hexagonal Hf₃NbC₂N₂ (space group P6̄m2), in the Hf₃ZrC₂N₂ lattice by DFT-r2SCAN -> mean distance to the nearest neighbour 2.260 Å, mean distance from the Nb site to its 6 nearest neighbours 2.257 Å
rhombohedral Ba₂NF (space group R3̄m), under biaxial strain of +2.4% in the (0001) plane, other dimensions fixed by DFT-r2SCAN -> mean distance to the nearest neighbour 2.842 Å, shortest distance from N to its first shell of neighbours 2.794 Å, longest distance from N to its first shell of neighbours 2.794 Å
InAl3P2As2 (space group Pmm2), on the lattice of GaAl3P2As2 by DFT-r2SCAN -> mean distance to the nearest neighbour 2.387 Å, mean distance from the In site to its 4 nearest neighbours 2.521 Å
HfAuCuIn (space group F-43m), on the lattice of HfPdCuIn by DFT-r2SCAN -> mean distance to the nearest neighbour 2.796 Å, mean distance from the Au site to its 8 nearest neighbours 2.796 Å
trigonal Al₂BP₃ (space group P3m1), under biaxial strain of -1.5% in the (0001) plane, other dimensions fixed by DFT-r2SCAN -> mean distance to the nearest neighbour 2.154 Å, shortest distance from B to its first shell of neighbours 1.966 Å, longest distance from B to its first shell of neighbours 2.166 Å
monoclinic ditin trioxide (space group P2₁/c), in the Pb₂O₃ lattice by DFT-r2SCAN -> mean distance to the nearest neighbour 2.112 Å, mean distance from the Sn site to its 6 nearest neighbours 2.424 Å
tetragonal LaTaGe (space group P4/nmm), in the LaZrGe lattice by DFT-r2SCAN -> mean distance to the nearest neighbour 2.942 Å, mean distance from the Ta site to its 8 nearest neighbours 2.929 Å
RbAsH2 (space group Cm), on the lattice of CsAsH2 by DFT-PBEsol -> mean distance to the nearest neighbour 1.954 Å, mean distance from the Rb site to its 5 nearest neighbours 3.214 Å
orthorhombic MoPt₃ (space group Pmmn), under biaxial strain of +1.6% in the (100) plane, other dimensions fixed by DFT-r2SCAN -> mean distance to the nearest neighbour 2.749 Å, shortest distance from Pt to its first shell of neighbours 2.739 Å, longest distance from Pt to its first shell of neighbours 2.904 Å
trigonal HgCd₃Se₃Te (space group P3m1), in the HgZn₃Se₃Te lattice by DFT-r2SCAN -> mean distance to the nearest neighbour 2.537 Å, mean distance from the Cd site to its 4 nearest neighbours 2.535 Å
L12 CrPd₃ (space group Pm3̄m), -1.5% uniaxial deformation along [001], cell otherwise fixed by DFT-r2SCAN -> mean distance to the nearest neighbour 2.733 Å, shortest distance from Pd to its first shell of neighbours 2.733 Å, longest distance from Pd to its first shell of neighbours 2.753 Å
VWRhPt (space group Pmmm), +4.5% shear strain between [100] and [001] by DFT-r2SCAN -> mean distance to the nearest neighbour 2.665 Å, shortest distance from Pt to its first shell of neighbours 2.665 Å, longest distance from Pt to its first shell of neighbours 2.787 Å